First-principles data

r2SCAN meta-GGA predicts that the 151Eu Mössbauer spectrum of EuFe2B6 [Immm] has an isomer shift against EuF3 (Eu) of -5.3 mm/s, a quadrupole coupling (Eu) of 8.74 mm/s, a field gradient Vzz (Eu) of 6.96 ×10²¹ V/m² and a field gradient's asymmetry (Eu) of 0.27.